RPBE on r2SCAN geometries run on NbC in Fm3̄m, cubic, Si incorporated on the C sublattice (remark: not checked against measurements; the ideal crystal is unstable in this method) finished: Si impurity formation energy, referenced to bulk Si and diamond = 3.09 eV
r²SCAN run on TiSi₂ in Cmcm, orthorhombic, Al incorporated on the Ti sublattice (remark: not checked against measurements) finished: dissolution energy of Al with elemental bulk Al and Ti as reference states = 3.84 eV